Formula; Space group; System; Method; Remark; Result; experiment
GaNbS2Se2; Pm; -; optB88-vdW; -; lowest zone-center optical phonon frequency (negative if imaginary) -68.17 cm-1; -
In8As3PSb4; P3m1; -; PBE+D3(BJ); doubtful: it includes the strain energy of another functional's geometry; energy relative to the composition-weighted average of In2PSb and In2AsSb in their P3m1 forms -0.104 meV/atom; -
Al3GaAs2Sb2; Pm; -; GGA-PBEsol; -; energy relative to the composition-weighted average of Ga2AsSb and Al2AsSb in their R3m forms 2.886 meV/atom; -
zinc blende ZnSe; -; -; GGA-PBEsol; -; frequency of the highest optical mode at Γ in the computed cell 215.4 cm-1; -
2H-WTe2; P63/mmc; sheet, 1 layer; r2SCAN+rVV10; -; ionisation energy 4.9 eV; -
HfZrN2I2; R3m; sheet, 3 layers; HSEsol; doubtful; electron affinity χ 4.0 eV; -
Y-123 (YBa2Cu3O7); -; Cl-on-O substitution (site 3 of 4), dopant: Cl, 7.14%; r²SCAN; doubtful; mean density of states in a window of roughly ±0.4 eV centred on E_F 0.229 states/eV per atom; -
Mg3CuO4; Pm-3m; -; r²SCAN; -; mean density of states in a window of roughly ±0.4 eV centred on E_F 0.166 states/eV per atom; -
ScInAl2O6; R3; neutral F interstitial, 40-atom cell, from the pure elements; SevenNet-0 (machine-learned potential); -; E_form 1.2 eV; -
YScAlN3; Pmmm; -; GGA-PBE; -; volume 12 Å³/atom; -
Zn6SeSTe4; C222; -; PET-OMAD-S (machine-learned potential); -; "G_H 25.26 GPa; Young's modulus (Voigt–Reuss–Hill average) 65.63 GPa; frequency of the highest optical mode at Γ in the computed cell 269.2 cm-1; Poisson's ratio (Hill) 0.299; v_L (polycrystal) 4.000 km s⁻¹; polycrystalline transverse sound velocity 2.141 km s⁻¹"; -
ordered Si0.5Ge0.5; Iba2; -; rSCAN; doubtful: it includes the strain energy of another functional's geometry; formation energy 0.2 eV per atom; -
(001)-oriented CaBi2 surface; Cmcm; 11.3 Å slab; GGA-PBEsol; -; surface energy γ 0.6 J m⁻²; -
WMoSTe3; P3m1; Bi-on-Te substitution (site 1 of 3), on 1 of 12 sublattice sites; GGA-PBE; doubtful: it includes the strain energy of another functional's geometry; substitution energy 1.3 eV; -
TaW6Mo; R-3m; neutral Mo-on-W antisite (next to 3 Mo, 1 Ta and 4 W), 32-atom cell; GGA-PBEsol; -; mean density of states in a window of roughly ±0.4 eV centred on E_F 0.404 states/eV per atom; -
Rh2CoNi2Al5; C2/m; -; PET-OMat-S (machine-learned potential); -; formation energy -0.8 eV per atom; -
ordered CdS0.75Se0.25; Pmm2; Mn-on-Cd substitution (next to 4 S), on 1 of 16 sublattice sites; r2SCAN+rVV10; doubtful: it includes the strain energy of another functional's geometry; substitution energy -0.6 eV; -
Cr3AlO4Cl4; Amm2; ultrathin sheet, 2 layers thick; rev-vdW-DF2; -; "mean NN distance 2.073 Å; thickness t measured between outermost atomic centres 12.84 Å; mean spacing of neighbouring layers 7.771 Å"; -
(110)-oriented rock salt NaBr surface; -; 8.4 Å slab; GGA-PBE; doubtful: it includes the strain energy of another functional's geometry; surface energy γ 0.2 J m⁻²; NaBr (Fm-3m): surface energy 0.178 J/m² ((001) face, extrapolated to 0 K, cleavage or contact angle)
laffittite (AgHgAsS3); -; neutral Ag vacancy defect, 36-atom simulation cell; GGA-PBEsol; -; "total spin magnetic moment of the cell 0.965 Bohr magnetons; highest spin moment of any atom 0.166 Bohr magnetons"; -
(11-20)-oriented LiInTe2 surface; P3m1; 9.0 Å slab; HSE06+D3(BJ); -; calculated band-gap energy 1.9 eV; bulk LiInTe2 (tetragonal, I-42d): band gap 1.5 eV (direct)
PbCdSSe; P3m1; Tl substituting for Cd, 1 in 9; LDA; doubtful: it includes the strain energy of another functional's geometry; substitution energy 0.7 eV; -
Sc3InAlN5; I4mm; -; GGA-PBE; -; calculated minimum direct energy gap 0.354 eV; -
Bi2O2S; I4/mmm; -; GGA-PBE; -; volume 18 Å³/atom; -
(111)-oriented Au3Cd surface; Pm-3m; 9.7 Å slab; GGA-PBE; doubtful; mean density of states in a window of roughly ±0.2 eV centred on E_F 0.298 states/eV per atom; -
fluorite-type SrCl2; Fm-3m; (111) surface, 4.0 Å film; GGA-PBEsol; -; calculated band-gap energy 5.1 eV; bulk SrCl2 (Fm-3m): band gap 7.5 eV
Zn4SSeTe2; Cm; -; r²SCAN; -; calculated minimum direct energy gap 1.438 eV; -
(11-20)-oriented InGaAlP3 surface; P3m1; 7.9 Å slab; GGA-PBE; -; calculated band-gap energy 1.4 eV; -
SnGe3; R3m; (11-20) surface, 6.4 Å film, hydrogen-capped; PET-MAD-S 1.6 (machine-learned potential); -; γ (relative to bulk and molecular H2) 0.437 J m⁻²; -
CsRbCu2O4; Amm2; (010) surface, 12.7 Å film; GGA-PBEsol; -; ionisation energy 3.6 eV; -
Ca2Y2CAs2; P-6m2; P-on-C substitution, on 1 of 4 sublattice sites; r²SCAN; doubtful; mean density of states in a window of roughly ±0.4 eV centred on E_F 0.191 states/eV per atom; -
PbSnO2; P4mm; ultrathin sheet, 1 layer thick; rev-vdW-DF2; doubtful; ionisation energy 4.5 eV; -